Calculated properties

compound & symmetry & case & method & result \\
\hline
orthorhombic HfTiN$_{2}$ & Pmmn & - & PBEsol & bulk modulus 279 GPa \\
trigonal CdZn$_{5}$S$_{3}$Se$_{3}$ & P3m1 & - & PBEsol+U & volume 21 Å³ per atom \\
TiSi2C3 & P3m1 & at 10 GPa & r2SCAN & lowest optical phonon at the zone centre (negative if imaginary) 47.18 cm⁻¹ \\
Cu2VS4 & P-42m & +0.8% biaxial strain in the (001) plane & rVV10 & density of states within about 0.2 eV of the Fermi level 0.810 states/eV per atom; energy relative to the unstrained cell 0.898 meV/atom; mean in-plane stress, positive in tension 0.772 GPa \\
Lu2In & P63/mmc & on the lattice of Y2In & PBEsol & lowest optical phonon at the zone centre (negative if imaginary) 43.86 cm⁻¹ \\
hexagonal WZrGe$_{2}$ & P-6m2 & - & r2SCAN & resistivity times mean free path, ρλ (along c) 21.36 10⁻¹⁶ Ω m² \\
L12 PtNi$_{3}$ & Pm-3m & - & HSE06 & volume 13 Å³ per atom \\
Ba₃HfZrSnO₉ & P3m1, no. 156 & - & PBE0+SOC & computed band gap 6.4 eV \\